hybrid DFT (HSE06) run on PrAlO3 (R-3c), (11-20) surface, 5.3 Å film finished: total magnetic moment per atom = 0.40 μB/atom
rMS-RPBEl run on tetragonal strontium palladium tin antimonide Sr2Pd4SnSb3 (P-4m2), neutral native Sr interstitial (Sr_i), supercell size: 30 atoms finished: average DOS within approximately ±0.4 eV of the Fermi level = 0.439 states/eV per atom
PET-OMat-S (machine-learned potential) run on SrRh2Sn2 (P4/nmm), neutral Rh-on-Sn antisite (4-fold site), 30-atom cell, from the pure elements finished: formation enthalpy = 1.19 eV
PET-OMat-S (machine-learned potential) run on monoclinic TiAu4 intermetallic (C2/m), Cr at the Ti position (CrTi), site fraction 1/6 finished: energy of substitution = 1.56 eV
hybrid DFT (HSE06) run on trigonal BaTaSbO6 (P312) finished: calculated bandgap = 4.47 eV
hybrid DFT (HSE06) run on tetragonal Ag2CuSbTe4(1 0 0) (I-42m), 15.5-Å-thick slab (remark: doubtful: it includes the strain energy of another functional's geometry) finished: γ_surf = 0.35 J/m²
DFT (r2SCAN) run on monoclinic magnesium titanium nitride MgTi5N6 (C2/m) finished: lattice parameter a = 5.188 angstrom, b lattice parameter = 8.976 angstrom, lattice parameter c = 5.192 angstrom, mass per unit volume = 5.067 g/cm³, mean NN distance = 2.106 angstrom, cell angle beta (conventional cell) = 109.5 deg
hybrid DFT (HSE06) run on orthorhombic magnesium scandium tantalum oxide MgScTaO5 (Amm2), F at the O position (FO) (site 2 of 6), site fraction 1/30 finished: energy of substitution = 1.87 eV
DFT (r2SCAN) run on β-gallium sesquiselenide (Cc), Sc at the Ga position (ScGa) (site 2 of 2), site fraction 1/20 finished: energy of substitution = -2.09 eV
DFT (LDA) run on rhombohedral trimagnesium dinitride(11-20) (R-3c), 10.8-Å-thick slab (remark: doubtful: it includes the strain energy of another functional's geometry) finished: γ_surf = 1.92 J/m²
PET-OMAD-S (machine-learned potential) run on monoclinic indium gallium aluminum arsenide InGaAl3As5 (Cm) finished: B0 = 63 GPa
DFT (PBEsol) run on rhombohedral magnesium yttrium rhodium antimonide MgYRh4Sb2(11-20) (R-3m), 6.7-Å-thick slab (remark: doubtful: this method may have relaxed the cell to another structure than the given one) finished: average DOS within approximately ±0.2 eV of the Fermi level = 0.681 states/eV per atom
AM05 run on rhombohedral cadmium mercury selenide Cd3Hg2Se5(11-20) (R3m), 6.5-Å-thick slab finished: EA = 3.93 eV
DFT (PBEsol) run on tetragonal zirconium monotelluride (P4/nmm), 2D sheet, N = 3 layers finished: workfunction = 3.59 eV
DFT (PBEsol) run on triclinic cesium bismuth oxide Cs2Bi2O5 (P1) finished: lattice parameter a = 5.891 angstrom, b lattice parameter = 6.604 angstrom, lattice parameter c = 6.886 angstrom
r2SCAN+D3(BJ)-ATM+SOC run on orthorhombic WPd4Au intermetallic (Pmmm), (1 1 0) surface, 9.1-Å-thick slab finished: average DOS within approximately ±0.2 eV of the Fermi level = 0.567 states/eV per atom